DFT results

HfZrNb2N4 (P3m1), W substituting for Nb (site 1 of 2), 1 in 8 by MACE-MPA-0 (machine-learned potential) => substitutional energy 2.3 eV
SrMgZn2F8 (Cmmm), Ga substituting for Zn, 1 in 8 by DFT (LDA) (remark: doubtful: it includes the strain energy of another functional's geometry) => substitutional energy 1.7 eV
WMoSeTe$_{3}$ (Pmm2, No. 25), Br dopant on a Te site (site 1 of 3), 1 in 12 by r2SCAN+rVV10 => substitutional energy 0.5 eV
L12 NbIr$_{3}$, Mg dopant on an Ir site, 1 in 24 by DFT-HSE06 (remark: doubtful: it includes the strain energy of another functional's geometry) => substitutional energy 1.5 eV
Ca$_{2}$Ru$_{2}$O$_{7}$ (I4$_{1}$/amd, No. 141), P dopant on an O site (next to 2 Ru), 1 in 28 by DFT-HSE06 (remark: doubtful: the cell isn't fully relaxed) => substitutional energy 3.5 eV
Y2Ge (P31m), Al substituting for Ge (site 2 of 2), 1 in 9 by DFT-r2SCAN => substitutional energy 1.4 eV
Mg$_{9}$In$_{4}$ (I4/m, No. 87), Ca dopant on a Mg site (site 3 of 3), 1 in 27 by DFT-HSE06 => substitutional energy -0.2 eV
Ga$_{6}$P$_{5}$Sb (Cm, No. 8), In dopant on a Ga site (site 1 of 4), 1 in 18 by DFT-r2SCAN => substitutional energy 0.3 eV